Simulation summary

Au2 Cu1 Ni1 Ti2 Zn2 (P-4m2); DFT (PBEsol); density of states N(E) averaged over approximately E_F ± 0.2 eV: 0.659 states/eV per atom
LaCu2Ga3 (P6/mmm); TM; density of states N(E) averaged over approximately E_F ± 0.2 eV: 0.291 states/eV per atom
Zr2TaVN4 (P3m1); hybrid DFT (HSE06) (remark: doubtful: the average over energy may be far from the value at the Fermi level itself, and can even change the other way); density of states N(E) averaged over approximately E_F ± 0.2 eV: 0.247 states/eV per atom
Ni2 Y1 Zn4 (I4/mmm); DFT (PBEsol); density of states N(E) averaged over approximately E_F ± 0.2 eV: 0.490 states/eV per atom; modulus of rigidity (Hill average): 55.83 GPa; E_VRH: 145.3 GPa; elastic stiffness constant C11: 190.7 GPa; elastic stiffness constant C12: 118.9 GPa; elastic stiffness constant C13: 55.05 GPa
Co1 Cu1 Ni1 Sn2 (P3m1), (11-20) biaxial strain, ε_∥ = +2%, ε_⊥ = 0; HISS; density of states N(E) averaged over approximately E_F ± 0.2 eV: 0.366 states/eV per atom; total energy per atom referenced to zero strain: 11.68 meV per atom; avg. in-plane stress (+ = tension): 5.763 GPa
Hg3 S2 Se1 (Immm); hybrid DFT (HSE06); density of states N(E) averaged over approximately E_F ± 0.2 eV: 0.237 states/eV per atom
Ge1 Ru1 (P6/mmm), at the lattice parameters of FeGe; r²SCAN-L; density of states N(E) averaged over approximately E_F ± 0.2 eV: 0.985 states/eV per atom; spin polarization near the Fermi level: -21.54 %; highest spin moment of any atom: 0.474 μ_B
PtZnSi (F-43m); DFT (r2SCAN); density of states N(E) averaged over approximately E_F ± 0.2 eV: 0.367 states/eV per atom; mean Fermi velocity ⟨v_F⟩: 10.68 10⁵ m/s; Drude ħω_p (rms average over x, y and z): 8.370 eV; (ρλ)_avg over directions: 7.820 10⁻¹⁶ Ω m²
Cu2GeS3 (Imm2), -0.75% uniaxial strain along [010]; r²SCAN+SOC; density of states N(E) averaged over approximately E_F ± 0.2 eV: 0.065 states/eV per atom; total energy per atom referenced to zero strain: 0.364 meV per atom; longitudinal stress in uniaxial tension (+) or compression (−): -0.843 GPa
XA-type Fe2CoSi; hybrid DFT (HSE06); density of states N(E) averaged over approximately E_F ± 0.2 eV: 0.604 states/eV per atom; spin polarization near the Fermi level: -58.07 %; highest spin moment of any atom: 3.048 μ_B
Ag1 Ca2 Sr1 (P4mm); DFT (LDA); density of states N(E) averaged over approximately E_F ± 0.2 eV: 0.922 states/eV per atom; mean Fermi velocity ⟨v_F⟩: 3.286 10⁵ m/s
C1 Cu1 Ta1 Ti1 (R3m), at the lattice parameters of TiTaAuC; DFT (PBEsol); density of states N(E) averaged over approximately E_F ± 0.2 eV: 0.543 states/eV per atom; mean Fermi velocity ⟨v_F⟩: 2.336 10⁵ m/s; Drude ħω_p (rms average over x, y and z): 2.202 eV; intraband plasma energy for polarisation parallel to the basal plane: 2.374 eV; Drude plasma energy ħω_p along the c axis: 1.808 eV; (ρλ)_avg over directions: 28.66 10⁻¹⁶ Ω m²
C1 N3 V2 Zr2 (Cmmm); DFT (r2SCAN); density of states N(E) averaged over approximately E_F ± 0.2 eV: 0.477 states/eV per atom
C1 Ga1 Ta3 (Cmcm); vdW-DF; density of states N(E) averaged over approximately E_F ± 0.2 eV: 0.382 states/eV per atom
Ge2 La2 Nb1 Ti1 (P-4m2), (001) biaxial strain, ε_∥ = +2%, ε_⊥ = 0; hybrid DFT (HSE06); density of states N(E) averaged over approximately E_F ± 0.2 eV: 0.553 states/eV per atom; total energy per atom referenced to zero strain: 10.96 meV per atom; avg. in-plane stress (+ = tension): 3.610 GPa
Al1 Ga1 In2 Se4 (I-42m); r²SCAN+SOC; density of states N(E) averaged over approximately E_F ± 0.2 eV: 0.078 states/eV per atom